{"compound": "Si3N4", "system": "N primary knock-on atom (PKA), beta-Si3N4, struck atom on no threefold rotation axis, 3 bonds to Si, box of 182 atoms at 0 K, initial kinetic energy 29.7 eV directed along [-0.5 1 -0.5 -0.02], 62° from the vector to a bonded atom, N atom 4.8 Å ahead and 0.0 Å off the recoil line, single simulation", "method": "r²SCAN molecular dynamics", "distance of the primary knock-on atom (PKA) from its initial position at 2.78 fs [Å]": 0.55, "distance of the primary knock-on atom (PKA) from its initial position at 3.91 fs [Å]": 0.76, "distance of the primary knock-on atom (PKA) from its initial position at 5.08 fs [Å]": 0.97, "distance of the primary knock-on atom (PKA) from its initial position at 8.23 fs [Å]": 1.48, "distance of the primary knock-on atom (PKA) from its initial position at 11.88 fs [Å]": 1.98, "distance of the primary knock-on atom (PKA) from its initial position at 17.47 fs [Å]": 2.22}
{"compound": "cubic SiC", "space_group": "No. 216", "system": "C primary knock-on atom (PKA), 29.7 eV transferred to an atom coordinated to 4 Si, single event, 184 atoms per cell, 0 K, initial momentum along [-0.08 -1 -0.75], 33° off the direction to a bonded atom, C lying 3.0 Å downrange at a lateral offset of 0.5 Å", "method": "r²SCAN molecular dynamics", "distance of the primary knock-on atom (PKA) from its initial position at 270.43 fs [Å]": 3.45, "distance of the primary knock-on atom (PKA) from its initial position at 404.94 fs [Å]": 3.34}
{"compound": "cubic MgO", "space_group": "No. 225", "system": "Mg primary knock-on atom (PKA), struck atom bonded to 6 O, 35.7 eV transferred, single event, 184 atoms per cell, 0 K, initial momentum ~3° off [110] and 43° off the direction to a bonded atom, Mg lying 3.0 Å downrange at a lateral offset of 0.1 Å", "method": "r²SCAN molecular dynamics", "distance of the primary knock-on atom (PKA) from its initial position at 34.86 fs [Å]": 2.04, "distance of the primary knock-on atom (PKA) from its initial position at 52.02 fs [Å]": 1.87}
{"compound": "cubic Si", "space_group": "No. 227", "system": "Si primary knock-on atom (PKA), E_PKA = 15.7 eV, single run, coordination 4 Si, 144-atom box, 0 K, recoil angle ≈3° to [100] and 52° to a PKA-to-neighbor bond vector, impact parameter b = 1.9 Å for Si 1.4 Å ahead", "method": "r²SCAN molecular dynamics", "distance of the primary knock-on atom (PKA) from its initial position at 3.26 fs [Å]": 0.34, "distance of the primary knock-on atom (PKA) from its initial position at 5.51 fs [Å]": 0.56, "distance of the primary knock-on atom (PKA) from its initial position at 7.86 fs [Å]": 0.78, "distance of the primary knock-on atom (PKA) from its initial position at 11.67 fs [Å]": 1.11, "distance of the primary knock-on atom (PKA) from its initial position at 17.34 fs [Å]": 1.56, "distance of the primary knock-on atom (PKA) from its initial position at 24.99 fs [Å]": 2.12}